formula  symmetry  functional  remark  ΔE_f [eV/atom]
Ga3P2As  Immm, orthorhombic  LDA  doubtful: it includes the strain energy of another functional's geometry  -0.06
AuAsS  Pca21, orthorhombic  r2SCAN+D3(BJ)  -  -0.14
Na2LiMnH6  P-3m1, trigonal  HSE06  doubtful: it includes the strain energy of another functional's geometry  -0.17
Li3RhH6  C2/m, monoclinic  vdW-DF2  doubtful: it includes the strain energy of another functional's geometry  -0.49
ReFe2Si3  Cmmm, orthorhombic  HSE06  doubtful: it includes the strain energy of another functional's geometry  -0.02
ordered Sn0.25Si0.75Te2  C2, monoclinic  N12  -  -0.07
YPd2Al  P63/mmc, hexagonal  BLYP  -  -1.01
K2AgBr7  I4/mmm, tetragonal  LDA  -  -1.10
ZrIrSi  Pnma, orthorhombic  MS1  -  -1.09
Zn4GaAlO7  P63/mmc, hexagonal  WC  doubtful: it includes the strain energy of another functional's geometry  -1.84
FeIn4  Im-3m, cubic  HSE06  -  0.32
Ag6Sn  R-3m  MS0  doubtful: it includes the strain energy of another functional's geometry  -0.01
La6LuSe8  Fm-3m, cubic  r2SCAN  -  -2.24
W2CoPt  Pmmm, orthorhombic  r2SCAN  -  -0.01
NbHfPt2Se8  C2/m, monoclinic  r2SCAN+SOC  doubtful: it includes the strain energy of another functional's geometry  -0.82
Hf4Zn2In5  P2/m  PBEsol  -  -0.22
C10H6I6N2O2  P-1, triclinic  rVV10  -  -0.16
AgAlS2 (silver thioaluminate)  P3m1, trigonal  r2SCAN+rVV10  -  -0.91
ordered CsK0.5Rb0.5Te3  Cm, monoclinic  PBEsol  -  -0.72
WMo3TiC5  Amm2, orthorhombic  MS-PBEl  doubtful: it includes the strain energy of another functional's geometry  -0.08
TlInCuCl2Br2  Cmcm, orthorhombic  SG4  doubtful: it includes the strain energy of another functional's geometry  -0.63
Sc4AgZn2In  R-3m, rhombohedral  r2SCAN  -  -0.41
Au3Sb2  Ibam, orthorhombic  HSE06  -  0.02
Mg6SnO8  Fm-3m, cubic  MS2  doubtful: it includes the strain energy of another functional's geometry  -2.53
Ca2As2O7 (dicalcium diarsenate)  P-1, triclinic  PBEsol  -  -2.15
Na2HgBr4  Cmmm, orthorhombic  LDA  doubtful: it includes the strain energy of another functional's geometry  -1.34
CsVAs2Se7  C2, monoclinic  OFR2  doubtful: it includes the strain energy of another functional's geometry  -0.39
WMo2Se2Te4  P3m1, trigonal  HSE06  doubtful: it includes the strain energy of another functional's geometry  -0.40
CsMnO2  Fd-3m  r2SCAN  -  -1.84
Fe5Co  P2/m, monoclinic  RPA@PBEsol  doubtful: it includes the strain energy of another functional's geometry  -0.03
WAlSe4  C2/m, monoclinic  r2SCAN  -  -0.53
Ag5SbS4  C2/m, monoclinic  PBEsol  doubtful: it includes the strain energy of another functional's geometry  -0.09